## YGaAlSi (No. 63), (130) slab
DFT-r2SCAN results
E_surf: 0.86 J/m2

## hafnium oxide (No. 29), (110) slab
DFT-r2SCAN results
E_surf: 1.76 J/m2

## ordered GeSiBr0.5Cl0.5 (No. 164), (01-11) slab
r²SCAN+rVV10 results
remark: may be polar
E_surf: 0.81 J/m2

## MnCo3 (Cmmm), (041) surface
DFT-r2SCAN results
E_surf: 2.43 J/m2

## nitrogen trifluoride (No. 160), (01-15) slab
r²SCAN+rVV10 results
E_surf: 0.07 J/m2

## CuGaSi2As4 (No. 82), (103) slab
r²SCAN+rVV10 results
E_surf: 1.01 J/m2

## SrAs (No. 189), (10-10) slab
r²SCAN+rVV10 results
E_surf: 1.02 J/m2

## Si5C2N4 (No. 36), (100) slab
DFT-r2SCAN results
E_surf: 2.85 J/m2